DFT results

Calculations on Rb5Co2F12 [P4/m] with r²SCAN+U (remark: the magnetic order is undecided) yield a net moment of 0.1 μB per atom. Calculations on lithium vanadium oxyfluoride [C2/m] with r²SCAN+U yield a computed least direct gap of 1.40 eV. With r²SCAN+U, we obtain for Fe2(SO4)2(OH)·H2O [P1] a largest atomic moment of 3.93 μB, a magnetisation of 0.00 T and a lead of parallel spins over the best other order of -27 meV per magnetic atom. Calculations on Fe2Cr3O12 [R32] with r²SCAN+U yield a computed least direct gap of 2.15 eV. Calculations on Cd2SnSe4 [Imma] with r²SCAN+rVV10 yield a volume of 26 Å³ per atom. Calculations on CaAl2O(BO3)2 [R-3c] with HSE06 yield a net moment of 0.0 μB per atom. Calculations on Co2SbO5 [P1] with r²SCAN+U yield a computed least direct gap of 1.52 eV. Calculations on Y2Cu3Be14 [R3m] with PBE yield an energy of formation of -0.1 eV per atom. With r²SCAN+U, we obtain for KNiO2 [C2/m] an energy of formation of -1.3 eV per atom. With r²SCAN, we obtain for KYHgSn [F-43m] a density of 6.38 g/cm³ and a cohesive energy of 2.53 eV/atom. Calculations on lanthanum cobaltite [P63mc] with PBE yield a density of 6.69 g/cm³, an energy above competing phases of 33 meV/atom and a cohesive energy of 5.92 eV/atom. In the lab, LaCoO3 (R-3c) shows a density of 7280 kg/m³ (298 K, theoretical density from lattice constants). With r²SCAN+rVV10, we obtain for tetragonal CsPb2Cl5 an energy of formation of -1.7 eV per atom. Calculations on Ca4Nb2O9 [P3] with r²SCAN yield a net moment of 0.0 μB per atom. With r²SCAN+rVV10, we obtain for technetium tribromide [P-62m] a computed band gap of 0.2 eV. Calculations on MgSn4S8 [F-43m] with r²SCAN yield a net moment of 0.0 μB per atom. With r²SCAN, we obtain for Hf4CoP [P4/mcc] a net moment of 0.0 μB per atom.